First-principles data

Formula	Symmetry	System	Theory	Remark	Result
B/P co-doped amorphous silica (3 B and 2 P per 14 Si, Si28B6P4O75 supercell)	-	reaction Si-O + HBr → Si-Br + H-O of one molecule with one Si-O bond, pre-reaction complex at a representative 1.62 Å Si–O bond, attacked Si coordinated by 4 O, leaving O by 2 Si at 142° to that bond	r²SCAN+rVV10	the glass is a bond-switching model	Bader charge of the attacked Si 3.28 e; Bader charge of the leaving O -1.63 e; Bader charge of the molecule's Br -0.32 e; Bader charge of the transferred H 0.29 e
dissociation of adsorbed SiH3N(CH3)2 into adsorbed SiH2N(CH3)2 and adsorbed H on the Si-terminated (011) surface of IrSi (b < a < c setting) precovered with 7.6 Si per nm²	-	supercell area of 1.57 nm²	harmonic transition-state theory on r²SCAN+rVV10//rev-vdW-DF2	the same calculation in rev-vdW-DF2 missed its lab check on clean surfaces' barriers; may be too fast, as any rise to the separated fragments isn't counted	log10 of the forward rate constant in s⁻¹ (200 °C) 10.2; log10 of the forward rate constant in s⁻¹ (300 °C) 10.5; log10 of the forward rate constant in s⁻¹ (400 °C) 10.7; log10 of the reaction probability per collision from the gas (300 °C) 0.0
reaction TiCpCl3* → TiCpCl2* + Cl* on Al-terminated γ-TiAl(110) precovered with 17.5 Al per nm²	-	supercell area of 1.37 nm²	RPBE//rev-vdW-DF2	-	energy of the transition state relative to the gas-phase reactant 0.17 eV
MgZn3Se4	P-43m	interstitial Mo, an ordered alloy	r2SCAN	this charge state isn't settled	Bader charge of the Mo atom (defect charge 0) 0.37 e